Compound & Symmetry & Functional & Remark & Formation energy [eV per atom] \\
\hline
Cd$_4$Se$_3$Te & P4/mmm & rev-vdW-DF2 & - & -0.41 \\
TaW$_2$S$_2$Se$_4$ & P3m1 & TM & doubtful: it includes the strain energy of another functional's geometry & -0.78 \\
RuTaO$_4$ & P2/c & SevenNet-l3i5 (machine-learned potential) & - & -1.92 \\
ZrFeRhTl & F$\bar{4}$3m & PBEsol & - & -0.22 \\
SrAg$_3$Ga$_2$ & P6/mmm & PET-OMat-S (machine-learned potential) & - & -0.26 \\
Zr$_{12}$AlSi$_5$C$_6$ & P$\bar{6}$2m & PBEsol & - & -0.83 \\
Ta3MoW2C3 & P3m1 & SCAN & doubtful: it includes the strain energy of another functional's geometry & -0.32 \\
Pb$_3$GeSe$_4$ & R$\bar{3}$m & N12 & doubtful: it includes the strain energy of another functional's geometry & -0.25 \\
Sr$_4$Rh$_2$Au$_2$CN & I4/mmm & MACE-MPA-0 (machine-learned potential) & - & -0.49 \\
Ni$_6$NAsBi$_2$ & Fm$\bar{3}$m & MACE-MPA-0 (machine-learned potential) & - & 0.01 \\
HNiSe$_2$ & Pmn2$_1$ & rev-vdW-DF2 & - & -0.15 \\
ZrCdAl$_2$ & P4/mmm & r2SCAN+rVV10 & doubtful: it includes the strain energy of another functional's geometry & -0.40 \\
Cd$_2$SnMgO$_4$ & Imm2 & PBEsol & - & -1.29 \\
Cs$_3$TaSe$_3$Te & Cmc2$_1$ & LDA & doubtful: it includes the strain energy of another functional's geometry & -1.14 \\
TaSn$_2$S$_4$Se$_2$ & C2/m & vdW-DF & doubtful: it includes the strain energy of another functional's geometry & -0.66 \\
Cu$_3$W$_{13}$ & Amm2 & TM & doubtful: it includes the strain energy of another functional's geometry & 0.27 \\